First-principles data

## tetragonal Sn4GaMg5 (P4/mmm, #123)
r2SCAN results
average atomic basin volume of magnesium from Bader analysis: 7.7 Å³
average atomic basin volume of gallium from Bader analysis: 33.6 Å³
average atomic basin volume of tin from Bader analysis: 38.2 Å³

## orthorhombic Ni4Y3 (Cmcm, #63)
r2SCAN results
average atomic basin volume of yttrium from Bader analysis: 16.3 Å³
average atomic basin volume of nickel from Bader analysis: 19.5 Å³